First-principles data

Compound & System & Functional & Remark & Result \\
\hline
bare Mo(110) surface & ordered monolayer of the carboxylic acid C7H5F9O2 (R-COOH → RCOO* + ½ H2, R = 1H,1H,2H,2H-perfluorohexyl), grafting density 3.58 molecules/nm², 1 per simulation cell & rev-vdW-DF2 & this kind of calculation missed its lab check; such changes were mostly too negative; a carboxylate has bent over, and binds through its carbon too & Φ$_{coated}$ − Φ$_{uncoated}$ 0.80 eV \\
unfunctionalized TiN(100) & ordered monolayer of the sulfonic acid C8H18O3S (R-SO3H → RSO3* + ½ H2, R = octyl) & r2SCAN+rVV10 on rev-vdW-DF2 geometries & not checked against measurements; a small difference, which magnifies errors & differential reaction energy per molecule from 3.20 to 3.74 molecules/nm² (negative = favorable) -3.2 eV; differential reaction energy per molecule from 3.74 to 4.48 molecules/nm² (negative = favorable) -3.7 eV \\
non-crystalline In-Ga oxide of metal composition In:Ga = 1:5 & Ga atom (bonded to 4 O at 1.80 to 1.86 Å), pristine, quenched model 5 & r²SCAN & such values missed their lab check; a learned potential made the glass & NQCC C_Q for Ga-71 10.7 MHz; η$_{Q}$ 0.17 \\
Ti at the coincidence boundary between Cu (111) and W (110) & most stable site, 1 solute atom per 1.11 nm² of interface area, commensurate at 10:8 surface cells, rotation 5.3°, ε(W) = -0.3% and -2.3% & r²SCAN & an idealized interface, with no sites tried inside the W & solute-to-nearest-Cu distance for the Ti solute 2.50 Å; solute-to-nearest-W distance for the Ti solute 2.67 Å; net Bader charge of the Ti solute 1.32 e; on-site moment of the Ti solute by Hirshfeld population analysis 0.00 Bohr magnetons; site volume of the Ti solute from Voronoi tessellation 13.2 Å³ \\